Calculated properties

Hf–Ti–Nb–O glass (22 at.% Hf, 7.5 at.% Ti, 3.3 at.% Nb and 67.2 at.% O) / r²SCAN+rVV10 (remark: a learned potential made the glass; this method failed its lab check; its conductivities tend to be low) / Allen-Feldman thermal conductivity at room temperature 0.852 W/m-K / thermal diffusivity D at room temperature 0.337 mm²/s
BN glass (ρ = 2.735 g/cm³) / r²SCAN+rVV10 (remark: a learned potential made the glass; this method failed its lab check; its conductivities tend to be low) / Allen-Feldman thermal conductivity at room temperature 1.93 W/m-K / thermal diffusivity D at room temperature 0.864 mm²/s
Si–P–O glass (26.5 at.% Si, 5.8 at.% P and 67.6 at.% O) / r²SCAN+rVV10 (remark: a learned potential made the glass; this method failed its lab check; its conductivities tend to be low) / Allen-Feldman thermal conductivity at room temperature 0.882 W/m-K / thermal diffusivity D at room temperature 0.523 mm²/s
Hf–Ti–Al–O glass (21.6 at.% Hf, 6.5 at.% Ti, 6.2 at.% Al and 65.6 at.% O) / r²SCAN+rVV10 (remark: a learned potential made the glass; this method failed its lab check; its conductivities tend to be low) / Allen-Feldman thermal conductivity at room temperature 0.876 W/m-K / thermal diffusivity D at room temperature 0.339 mm²/s
Zr–Ge–Hf–O glass (30 at.% Zr, 1.7 at.% Ge, 1.7 at.% Hf and 66.7 at.% O) / r²SCAN+rVV10 (remark: a learned potential made the glass; this method failed its lab check; its conductivities tend to be low) / Allen-Feldman thermal conductivity at room temperature 1.06 W/m-K / thermal diffusivity D at room temperature 0.418 mm²/s
amorphous Si61H34C5 at 2.059 g/cm³ / r²SCAN+rVV10 (remark: a learned potential made the glass; the alloy has partly unmixed; this method failed its lab check; its conductivities tend to be low) / Allen-Feldman thermal conductivity at room temperature 0.562 W/m-K / thermal diffusivity D at room temperature 0.314 mm²/s
In–Hf–Si–Ge–O glass (18.2 at.% In, 9.8 at.% Hf, 6.2 at.% Si, 2.2 at.% Ge and 63.6 at.% O) / r²SCAN+rVV10 (remark: a learned potential made the glass; this method failed its lab check; its conductivities tend to be low) / Allen-Feldman thermal conductivity at room temperature 0.692 W/m-K / thermal diffusivity D at room temperature 0.290 mm²/s
Si–Y–Al–O–N glass (24.4 at.% Si, 10.2 at.% Y, 3 at.% Al, 49.9 at.% O and 12.5 at.% N) / r²SCAN+rVV10 (remark: a learned potential made the glass; this method failed its lab check; its conductivities tend to be low) / Allen-Feldman thermal conductivity at room temperature 0.853 W/m-K / thermal diffusivity D at room temperature 0.417 mm²/s